## Sc2In2AlN5 (R3m)
r2SCAN meta-GGA results
softest optical mode frequency at q = 0 (negative if unstable): 85.96 cm^-1
orientationally averaged electronic relative permittivity ε_r,∞: 7.638
static refractive index n(0) averaged over directions: 2.764
birefringence (n_e − n_o): -0.027

## CaTl2Te4 (Cccm)
GGA-PBEsol results
remark: without LO-TO splitting
highest phonon wavenumber at q = 0 (without LO–TO splitting): 162 cm^-1

## CaTiF6 (Fm-3m)
DD-r2SCANH results
calculated band gap: 11.2 eV

## GaAl3As3Sb (P3m1)
HSE06 hybrid DFT results
V/N: 24 A^3/atom